First-principles data

At the PBEsol level, Cu_Au^0 (next to 3 Bi, 2 Cu and 3 Sn) in Au2Cu2Sn3Bi (space group P3m1) (32-atom supercell) shows a density of states within about 0.4 eV of the Fermi level of 0.412 states/eV per atom.
At the r²SCAN level, Zn substituting for In in LaIn2Sn (space group P4/mmm) (1 in 16) shows a density of states within about 0.4 eV of the Fermi level of 0.479 states/eV per atom.
At the r²SCAN level, a neutral Ag vacancy (5-fold site) in Ba2AuAg3Sn4 (space group P-4m2) (30-atom cell) shows a density of states within about 0.4 eV of the Fermi level of 0.476 states/eV per atom.
According to vdW-DF3-opt1, Sn_Mo in molybdenum monophosphide (MoP) (space group P3m1) (on 1 of 18 sublattice sites) has a density of states within about 0.4 eV of the Fermi level of 0.447 states/eV per atom.
According to PBEsol, Ni_Co in CoPt9Pd2 (space group P4/mmm) (on 1 of 4 sublattice sites) (remark: not the ground state) has a density of states within about 0.4 eV of the Fermi level of 1.416 states/eV per atom, a spin polarisation near the Fermi level of -14.31 % and a largest spin moment on one atom of 2.111 μB.
According to r2SCAN+rVV10, C_i^0 in Co2HfCSi (space group Cmcm) (30-atom supercell) has a density of states within about 0.4 eV of the Fermi level of 0.615 states/eV per atom.
According to r2SCAN+D3(BJ)-ATM, V_Ru^0 (next to 7 Al, 1 P and 6 Ru) in Ru6Al5P (space group Immm) (24-atom supercell) has a density of states within about 0.4 eV of the Fermi level of 0.467 states/eV per atom.
At the LDA level, MnZnSnSe4 (space group Imma) shows a density of states within about 0.4 eV of the Fermi level of 0.329 states/eV per atom, a spin polarisation near the Fermi level of 36.23 % and a largest spin moment on one atom of 4.437 μB.
At the LDA level, Nb_Ta in Ta4AlGe (space group P4/mcc) (on 1 of 16 sublattice sites) shows a density of states within about 0.4 eV of the Fermi level of 0.630 states/eV per atom.
According to HSE06, Ca substituting for Y in Y2Rh3Ge (space group R-3m) (1 in 8) has a density of states within about 0.4 eV of the Fermi level of 0.403 states/eV per atom.
At the LDA level, Li_W in tungsten diphosphide (WP2) (space group Cmc21) (25% Li substitution) shows a density of states within about 0.4 eV of the Fermi level of 0.261 states/eV per atom.
According to r²SCAN, V_Pd^0 (site 2 of 2) in CaPd6In6 (space group C2/m) (26-atom supercell) has a density of states within about 0.4 eV of the Fermi level of 0.460 states/eV per atom.
According to PBEsol+SOC, gamma-Nb4N3 (space group I4/mmm) has a density of states within about 0.4 eV of the Fermi level of 0.405 states/eV per atom.
According to SG4, CaMg6Cu6 (space group C2/m) has a density of states within about 0.4 eV of the Fermi level of 0.413 states/eV per atom.
According to HSE06, Ge7Sb (space group R3m) (remark: doubtful: the k-mesh, or the interpolation on it, may be too coarse) has a density of states within about 0.4 eV of the Fermi level of 0.300 states/eV per atom.
According to PBEsol, SrPdNiSb2 (space group P4/nmm) has a density of states within about 0.4 eV of the Fermi level of 0.543 states/eV per atom.